Simulation summary

Sr2Zn3 (P-3m1, trigonal) / PET-OMat-S (machine-learned potential) / wavenumber of the lowest-lying optical phonon at the Brillouin zone centre (negative if imaginary) 47.97 cm^-1
Li5Pd (P-62m, hexagonal) / r2SCAN meta-GGA / wavenumber of the lowest-lying optical phonon at the Brillouin zone centre (negative if imaginary) 116.1 cm^-1